[DFT-PBEsol] MoCo₂ in Cmcm, orthorhombic: density of states within about 0.2 eV of the Fermi level = 1.124 states/eV per atom, shear modulus (Hill average) = 133.1 GPa, Young's modulus (Hill average) = 345.6 GPa, Poisson's ratio (Hill average) = 0.299, longitudinal speed of sound in a polycrystal = 6.749 km/s, transverse speed of sound in a polycrystal = 3.617 km/s
[r2SCAN+rVV10] cubic perovskite KVF₃, neutral vanadium vacancy defect (Va_V), 40-atom host supercell (remark: not the ground state; doubtful: the run may have ended in a false, metastable or unconverged electronic or spin state): computed gap between filled and empty levels = 0.000 eV